phonons alone in r2SCAN, at 300 K run on rhombohedral NiCuBe3Zn in No. 160 finished: electron mean free path λ at 300 K (r2SCAN) = 9.5 nm
phonons alone in r2SCAN, at 300 K run on tetragonal WGeSi in No. 129 finished: electron mean free path λ at 300 K (r2SCAN) = 36.4 nm
phonons alone in r2SCAN, at 300 K run on KBaNb2O6 in P4/mmm finished: electron mean free path λ at 300 K (r2SCAN) = 10.9 nm
phonons alone in r2SCAN, at 300 K run on hexagonal BaSn3 in No. 194 finished: electron mean free path λ at 300 K (r2SCAN) = 5.1 nm
phonons alone in r2SCAN, at 300 K run on LiPt2Cu in P63/mmc finished: electron mean free path λ at 300 K (r2SCAN) = 22.0 nm
phonons alone in r2SCAN, at 300 K run on La3PtIn5 in P-62m finished: electron mean free path λ at 300 K (r2SCAN) = 7.3 nm
phonons alone in r2SCAN, at 300 K run on rhombohedral NiCu6H2 in No. 166 finished: electron mean free path λ at 300 K (r2SCAN) = 24.5 nm
phonons alone in r2SCAN, at 300 K run on orthorhombic LaThBeSi3 in No. 69 finished: electron mean free path λ at 300 K (r2SCAN) = 6.3 nm
phonons alone in r2SCAN, at 300 K run on MoNiP2 in P63/mmc finished: electron mean free path λ at 300 K (r2SCAN) = 11.7 nm
phonons alone in r2SCAN, at 300 K run on TiTaC2 in R-3m finished: electron mean free path λ at 300 K (r2SCAN) = 6.4 nm
phonons alone in r2SCAN, at 300 K run on trigonal LaMg2As2 in No. 164 finished: electron mean free path λ at 300 K (r2SCAN) = 3.8 nm
phonons alone in r2SCAN, at 300 K run on hexagonal Ti2SnB2 in No. 187 finished: electron mean free path λ at 300 K (r2SCAN) = 17.5 nm